Calculated properties

Crystal & Functional & Remark & Result \\
\hline
P42/mnm IrO2(110) on P6/mmm NbB2(10-11) & r²SCAN+rVV10 & - & ideal work of separation 2.58 J m⁻²; shortest interatomic distance across the interface 1.46 Å; contact potential difference Φ(film) − Φ(substrate) 1.65 eV \\
trigonal hafnium disulfide (0001) grown on cubic cesium hexachlorostannate (111) & r²SCAN+rVV10 & - & ideal work of separation 0.253 J m⁻²; shortest interatomic distance across the interface 3.75 Å; interfacial dipole 0.180 eV \\
cubic indium arsenide (110) grown on orthorhombic LiC (011) & r²SCAN+rVV10 & - & ideal work of separation 0.417 J m⁻²; shortest interatomic distance across the interface 2.36 Å; interfacial dipole 1.88 eV \\
cubic gold (111) grown on monoclinic Al2Ge2O7 (110), lattice match 4 & r²SCAN+rVV10 & this method failed a lab check: work of separation & ideal work of separation 0.614 J m⁻² \\
cubic lithium (110) grown on orthorhombic gallium (100) & r²SCAN+rVV10 & - & ideal work of separation 1.73 J m⁻²; shortest interatomic distance across the interface 2.55 Å; contact potential difference Φ(film) − Φ(substrate) -1.17 eV \\
cubic gold (111) grown on orthorhombic silicon disulfide (010) & r²SCAN+rVV10 & this method failed a lab check: work of separation & ideal work of separation 0.347 J m⁻² \\
tetragonal chromium dioxide (101) grown on tetragonal MnGa (101) & r²SCAN+rVV10 & - & ideal work of separation 2.34 J m⁻²; shortest interatomic distance across the interface 1.82 Å; contact potential difference Φ(film) − Φ(substrate) 1.14 eV \\
tetragonal rubidium tetrafluoroaluminate (100) grown on tetragonal copper gallium sulfide (101) & r²SCAN+rVV10 & - & ideal work of separation 0.369 J m⁻²; shortest interatomic distance across the interface 2.00 Å; interfacial dipole -1.45 eV \\
cubic titanium carbide (100) grown on cubic vanadium (100), lattice match 2 & r²SCAN+rVV10 & - & ideal work of separation 3.62 J m⁻²; shortest interatomic distance across the interface 2.08 Å; contact potential difference Φ(film) − Φ(substrate) 0.703 eV \\
cubic Bi12GeO20 (100) grown on orthorhombic disilicon dinitride oxide (110) & r²SCAN+rVV10 & - & ideal work of separation 1.82 J m⁻²; shortest interatomic distance across the interface 1.62 Å; interfacial dipole -2.04 eV \\
orthorhombic silicon diselenide (110) grown on cubic silicon (100) & r²SCAN+rVV10 & - & ideal work of separation 0.353 J m⁻²; shortest interatomic distance across the interface 2.55 Å; interfacial dipole -0.924 eV \\
Ta-terminated tantalum nitride (10−12) (tungsten carbide structure)–sodium (110) interface & r²SCAN+rVV10 & - & ideal work of separation 1.40 J m⁻²; adhesion work (no more than twice the surface energy of the metal) 0.526 J m⁻²; contact angle (CA) 0 °; interfacial distance 2.42 Å \\